{"compound": "cubic Be1 Te1", "space_group": "#216", "system": "(110) slab, 11.9 Å film", "method": "DFT (PBE)", "computed lowest direct band-gap energy E_dir [eV]": 2.195, "lab value": "bulk Be1 Te1 (F-43m): smallest direct gap 4.1 eV (298 K)"}
{"compound": "rhombohedral Ba1 Pb1 S1 Se1", "space_group": "#160", "system": "neutral vacancy on the Se sublattice (V(Se)), 28-atom cell, from the pure elements", "method": "LAK", "remark": "doubtful: it includes the strain energy of another functional's geometry", "formation enthalpy [eV]": 3.3}
{"compound": "wurtzite AlN", "system": "(11-20) slab, 4.7 Å film", "method": "DFT (PBEsol)", "electron affinity (EA) [eV]": 3.4, "lab value": "AlN (P63mc): electron affinity 1.9 eV"}
{"compound": "Cs3CoF6", "space_group": "Fm-3m", "method": "HSE06 hybrid DFT", "remark": "not the ground state", "maximum local spin moment [μ_B]": 3.219}
{"compound": "rock-salt PbSe", "space_group": "Fm-3m", "system": "(110) surface, 8.6 Å film", "method": "WC", "ionization potential [eV]": 4.5}
{"compound": "GeSi2N4", "space_group": "Pm", "method": "DFT (PBE)", "remark": "doubtful", "formation energy per atom [eV/atom]": -0.7}
{"compound": "tetragonal Ag1 Ba1 Ge1 Li1 Se4", "space_group": "#82", "method": "MACE-MPA-0 (machine-learned potential)", "isotropic shear modulus μ (Hill approximation) [GPa]": 14.85, "modulus of elasticity (Hill average) [GPa]": 38.71, "highest Gamma-point phonon wavenumber of the calculated cell [cm-1]": 297.7, "excess enthalpy over a mechanical mixture of I222 BaAg2GeSe4 and I222 BaLi2GeSe4 [meV per atom]": -2.350, "VRH Poisson's ratio": 0.303, "longitudinal acoustic velocity (polycrystalline average) [km/s]": 3.253}
{"compound": "trigonal Au1 Cu1 Sn2", "space_group": "#164", "system": "(11-20) slab, 6.5 Å film", "method": "PET-OMAD-S (machine-learned potential)", "specific surface energy [J m⁻²]": 0.8}
{"compound": "Na3Ag5Se4", "space_group": "P-43m", "method": "HSE03", "computed band gap [eV]": 0.5}
{"compound": "hexagonal C1 Si1 W2", "space_group": "#187", "system": "(11-20) slab, 8.9 Å film", "method": "PET-MAD-S 1.6 (machine-learned potential)", "specific surface energy [J m⁻²]": 3.1}
{"compound": "tetragonal C2 Ta1 Zr1", "space_group": "#123", "system": "(110) slab, 9.2 Å film", "method": "DFT (PBE)", "specific surface energy [J m⁻²]": 1.4}
{"compound": "GaAs", "system": "(110) film, about 10 Å thick, with Sb for the outermost As", "method": "HSE06@PBE", "computed band gap [eV]": 0.9}
{"compound": "rhombohedral Mg5 S4 Te1", "space_group": "#166", "system": "(11-20) slab, 7.5 Å film", "method": "RPBE", "computed lowest direct band-gap energy E_dir [eV]": 1.246}
{"compound": "monoclinic Al1 As6 Ga4 Sc1", "space_group": "#8", "method": "DFT (PBE)", "mean bond length at the Al site for 4-fold coordination [Å]": 2.484, "mean bond length at the Sc site for 4-fold coordination [Å]": 2.618}
{"compound": "monoclinic Bi1 S1 Sb1 Te2", "space_group": "#12", "method": "PBE+D3(BJ)", "mean bond length at the Bi site for 6-fold coordination [Å]": 3.073}
{"compound": "rhombohedral Ga1 In1 Se2", "space_group": "#160", "system": "nanosheet, 3 layers", "method": "PBE+D3(BJ)", "computed lowest direct band-gap energy E_dir [eV]": 0.814}